Calculated properties

Crystal & Symmetry & Method & Remark & Result \\
\hline
orthorhombic Sc$_6$Zn$_5$Ge & Cmmm & DFT-r2SCAN & - & principal component of the electric field gradient at the germanium site 1.46 ×10²¹ V/m²; η$_Q$(Ge) 0.62; Ge quadrupolar coupling constant C$_Q$ (absolute value) 6.91 MHz; highest Ge NQR frequency 1.12 MHz \\
LaCoGa4 & Pmma & DFT-r2SCAN & - & reflectance at a wavelength of 450 nm 54 %; reflectance at a wavelength of 550 nm 58 %; reflectance at a wavelength of 633 nm 60 %; reflectance at a wavelength of 650 nm 60 % \\
hexagonal Ti$_2$Ta$_3$Ru & P6$_3$/mmc & DFT-r2SCAN & - & titanium 3d density of states at the Fermi energy per eV per titanium atom 0.50; tantalum 5d density of states at the Fermi energy per eV per tantalum atom 0.35; ruthenium 4d density of states at the Fermi energy per eV per ruthenium atom 0.14 \\
monoclinic Ba$_3$InGa$_3$ & C2/m & DFT-r2SCAN & - & minimum Ga–Ga interatomic distance 2.50 Å; first-neighbor distance r(In–Ga) 2.86 Å; first-neighbor distance r(Ba–Ga) 3.41 Å \\
tetragonal YCu$_2$GaGe & P4/nmm & DFT-r2SCAN & - & principal component of the electric field gradient at the yttrium site 3.73 ×10²¹ V/m²; η$_Q$(Y) 0.00; principal component of the electric field gradient at the gallium site -4.68 ×10²¹ V/m²; η$_Q$(Ga) 0.00; Ga quadrupolar coupling constant C$_Q$ (absolute value) 19.4 MHz; highest Ga NQR frequency 9.68 MHz \\
Gd4IrCd & F-43m & DFT-r2SCAN & metallic, and in good metals electrons carry most of the heat & Pugh ratio (K/G) 2.14; longitudinal sound velocity v$_L$ 3.22 km/s; speed of sound (transverse waves) 1.73 km/s; mean sound velocity v$_m$ 1.93 km/s; Debye characteristic temperature 192 K; lower limit of lattice thermal conductivity 0.41 W/m-K \\
monoclinic Sr$_2$InPbP & P2$_1$/m & r2SCAN+rVV10 & - & reflectance at a wavelength of 450 nm 41 %; reflectance at a wavelength of 550 nm 46 %; reflectance at a wavelength of 633 nm 47 %; reflectance at a wavelength of 650 nm 47 % \\
orthorhombic Sr$_5$Cd$_2$Sb$_5$F & Cmcm & r2SCAN+rVV10 & - & g(E$_F$) 0.064 per eV per atom \\
orthorhombic LaNi$_6$In$_6$ & Immm & DFT-r2SCAN & - & La 5d orbital occupancy per atom 2.6; centroid of the occupied La 5d PDOS (E$_F$ = 0) -2.71 eV; La 4f orbital occupancy per atom 0.2; centroid of the occupied La 4f PDOS (E$_F$ = 0) -1.70 eV; Ni 3d orbital occupancy per atom 8.9; centroid of the occupied Ni 3d PDOS (E$_F$ = 0) -1.67 eV \\
LaFeRhGe2 & I-4m2 & DFT-r2SCAN & - & stiffness coefficient c$_{11}$ 175 GPa; stiffness coefficient c$_{12}$ 74.6 GPa; stiffness coefficient c$_{13}$ 90.0 GPa; stiffness coefficient c$_{33}$ 142 GPa; stiffness coefficient c$_{44}$ 58.5 GPa; stiffness coefficient c$_{66}$ 27.4 GPa \\
CaMnO2Br & C2/m & r2SCAN+U & - & density of states effective mass for electrons 2.9 m_e; effective density of states at the conduction band edge at 300 K 1.3e+20 cm⁻³; energy difference from the first conduction band to the next with the same spin 2.29 eV; valence-band hole effective mass 5.0 m_e; valence-band density-of-states effective mass 14 m_e; valence band effective density of states N$_v$ at 300 K 1.4e+21 cm⁻³ \\
cubic Fr$_2$KAmF$_6$ & Fm$\bar{3}$m & DFT-r2SCAN & - & density of states effective mass for electrons 16 m_e; effective density of states at the conduction band edge at 300 K 1.6e+21 cm⁻³; energy difference from the first conduction band to the next with the same spin 1.60 eV; energy separation to the opposite-spin conduction band minimum 1.76 eV; valence-band density-of-states effective mass 33 m_e; valence band effective density of states N$_v$ at 300 K 4.7e+21 cm⁻³ \\
monoclinic Pd$_8$GaTe$_2$ & C2/m & DFT-r2SCAN & - & ratio of absorption cross-section to particle volume for a small sphere suspended in water at wavelengths of 400 to 700 nm 20 μm²/μm³; ratio of absorption cross-section to particle volume for a small sphere suspended in water at wavelengths of 700 to 1350 nm 5.8 μm²/μm³ \\
tetragonal stannous sulfide (SnS) & I4/m & r2SCAN+rVV10 & - & principal component of the electric field gradient at the tin site -15.8 ×10²¹ V/m²; η$_Q$(Sn) 0.68; principal component of the electric field gradient at the sulfur site -5.74 ×10²¹ V/m²; η$_Q$(S) 0.24; S quadrupolar coupling constant C$_Q$ (absolute value) 9.63 MHz; highest S NQR frequency 4.86 MHz \\
trigonal AgWAsO$_6$ & P$\bar{3}$1c & DFT-r2SCAN & - & density of states effective mass for electrons 0.91 m_e; effective density of states at the conduction band edge at 300 K 2.2e+19 cm⁻³; spacing of the two lowest CBs 0.00 eV; valence-band hole effective mass 1.8 m_e; valence-band density-of-states effective mass 3.8 m_e; valence band effective density of states N$_v$ at 300 K 1.8e+20 cm⁻³ \\
monoclinic KEuPSe$_4$ & P2$_1$/m & r2SCAN+rVV10 & - & bulk modulus 21 GPa \\
monoclinic InGeS$_3$ & C2/m & r2SCAN+rVV10 & - & stiffness coefficient c$_{44}$ 21.0 GPa; stiffness coefficient c$_{55}$ 18.1 GPa; stiffness coefficient c$_{66}$ 18.4 GPa; stiffness coefficient c$_{15}$ 14.1 GPa; stiffness coefficient c$_{25}$ 7.3 GPa; stiffness coefficient c$_{35}$ -2.2 GPa \\
tetragonal Ba$_2$In$_2$Bi$_5$ & P4/mmm & r2SCAN+rVV10 & metallic, and in good metals electrons carry most of the heat & Pugh ratio (K/G) 4.58; longitudinal sound velocity v$_L$ 2.53 km/s; speed of sound (transverse waves) 1.04 km/s; mean sound velocity v$_m$ 1.18 km/s; Debye characteristic temperature 109 K; lower limit of lattice thermal conductivity 0.25 W/m-K \\
monoclinic Cs$_3$RbPu$_2$Br$_9$ & C2/m & r2SCAN+U & - & centroid of the occupied Pu 5f PDOS (E$_F$ = 0) -1.41 eV; Br 4p orbital occupancy per atom 5.5; centroid of the occupied Br 4p PDOS (E$_F$ = 0) -4.38 eV \\
tetragonal La$_2$Pd$_3$AgAs$_4$ & P$\bar{4}$m2 & DFT-r2SCAN & - & ρλ product along the least favorable axis 43.2 ×10⁻¹⁶ Ω m² \\
C4H5AgN4S2 & P-1 & r2SCAN+rVV10 & - & m* of holes at 14° from the a-axis 2.7 m_e; hole effective mass at 15° from the normal to the ac plane 7.0 m_e; m$_h$* (8° from c) 24 m_e \\
trirutile Cr$_2$WO$_6$ & - & r2SCAN+U & - & average Bader charge of Cr 1.93 e; average Bader charge of W 3.24 e; average Bader charge of O -1.18 e \\
Y3InTe2 & Immm & r2SCAN+rVV10 & - & interband part of Im ε(ω) at a photon energy of 0.5 eV 25; interband part of Im ε(ω) at a photon energy of 0.75 eV 25; interband part of Im ε(ω) at a photon energy of 1 eV 21; interband part of Im ε(ω) at a photon energy of 1.25 eV 17; interband part of Im ε(ω) at a photon energy of 1.5 eV 14; interband part of Im ε(ω) at a photon energy of 2 eV 10 \\
tetragonal Y$_3$ScAu$_4$ & P4/mmm & DFT-r2SCAN & - & reflectance at a wavelength of 450 nm 30 %; reflectance at a wavelength of 550 nm 37 %; reflectance at a wavelength of 633 nm 49 %; reflectance at a wavelength of 650 nm 53 % \\